DFT results

| crystal | case | theory | remark | result |
|---|---|---|---|---|
| bare amorphous InGaZnO4 | Zn atom (bonded to 2 C, and to O and Zn of the surface) of intact adsorbed ZnEt2, coverage 0.86 per nm² | r2SCAN ΔSCF on r2SCAN+rVV10 geometries | its lab check passed, but had no case like this; one small patch, and a learned potential made the glass; at best metastable, as a reacted form is lower | EB(Zn 2p3/2) − EB(substrate Zn 2p3/2) 0.81 eV; initial-state term of ΔEB(Zn 2p3/2) relative to the substrate line 1.09 eV; ΔBE_final(Zn 2p3/2) vs. substrate peak -0.28 eV |
| fluorinated wurtzite ZnO(10-10), with 11.9 F per nm² | surface Zn atom (bonded to 3 O, and to Cl of the adsorbate; 2.6 Å below the adsorbate-free surface's top heavy atom) beside reacted MoO2Cl2 (split into ClMoO2 (on F, O and Zn) and Cl (on Zn)), coverage 0.75 per nm² | HSE06 ΔSCF on r2SCAN+rVV10 geometries | its lab check passed, but had no case like this; the surface is metastable, as it has a lower form; other products may be lower | EB(Zn 2p3/2) − EB(substrate Zn 2p3/2) 0.22 eV |